Calculated properties

Calculations on Vac<sub>Rh</sub><sup>0</sup> in tetragonal Sr-Mg-Rh compound SrMg<sub>2</sub>Rh<sub>2</sub> (I4/mmm) (calculated in a cell of 25 atoms) with DFT (LDA) yield a D(E) averaged from about 0.4 eV below to about 0.4 eV above E<sub>F</sub> of 0.468 states/eV per atom.
Calculations on Ir<sub>Pb</sub> in rock-salt lead(II) sulfide (with 6.25% iridium) with DFT-r2SCAN yield an a of 5.920 angstrom, a mean dopant–neighbour distance over the 6 closest atoms of 2.484 angstrom and a change in cell volume per atom of -2.685 %.
Calculations on the (010) face of orthorhombic ordered Hf<sub>0.25</sub>Ti<sub>0.75</sub>Si (Pmc2<sub>1</sub>) (thickness t = 10.1 Å) with DFT-r2SCAN yield a work function of 4.02 eV.
Calculations on cubic yttrium neptunium antimonide (Y<sub>3</sub>NpSb<sub>4</sub>) (Pm-3m) with DFT (LDA) yield a magnetic moment of 0.49 Bohr magnetons per atom.
Calculations on tetragonal FLiNa<sub>2</sub>Te (P4/mmm) with DFT-PBEsol yield a calculated density of 3.553 g/cm³, a mean nearest-neighbour distance of 2.437 angstrom, a mean bond length at the Na site for 2-fold coordination of 2.303 angstrom and a mean bond length at the Li site for 2-fold coordination of 2.198 angstrom.
With PET-OMAD-S (machine-learned potential), we obtain for monoclinic B<sub>3</sub>CV<sub>2</sub>W<sub>2</sub> (Cm) (remark: doubtful: the cell and its end members may not have kept one structure) an energy relative to the composition-weighted average of VWB<sub>2</sub> and VWC<sub>2</sub> in their Amm2 forms of 84.63 meV/atom.
Calculations on the (11-20) surface of KGeVCl6 (P312) (9.8 Å film) with DFT (LDA) yield a largest single-site spin moment (m<sub>max</sub>) of 1.883 μ_B.
Calculations on monoclinic Bi<sub>2</sub>WO<sub>6</sub> (BWO) (C2/m) with DFT-PBEsol yield a calculated bandgap of 1.90 eV.
With DFT-r2SCAN, we obtain for Al<sub>Ti</sub><sup>0</sup> in hexagonal Ti-Cu-Al compound Ti<sub>2</sub>Cu<sub>3</sub>Al (P6<sub>3</sub>/mmc) (supercell size: 36 atoms, reference: pure elements) a formation energy E<sub>f</sub> of 0.11 eV.
Calculations on a neutral Zn vacancy in Mg3La4Zn (P4/mmm) (32-atom cell, from the pure elements) with DFT (LDA) (remark: doubtful: it includes the strain energy of another functional's geometry) yield a formation energy E<sub>f</sub> of 1.40 eV.
With MACE-MPA-0 (machine-learned potential), we obtain for K2Ir2Te3Se (Cm) a B<sub>0</sub> of 47 GPa.
With LAK, we obtain for Ge<sub>Nb</sub><sup>0</sup> in tetragonal niobium ruthenium germanide (NbRu<sub>3</sub>Ge<sub>2</sub>) (P4/mmm) (calculated in a cell of 24 atoms) a D(E) averaged from about 0.4 eV below to about 0.4 eV above E<sub>F</sub> of 0.378 states/eV per atom.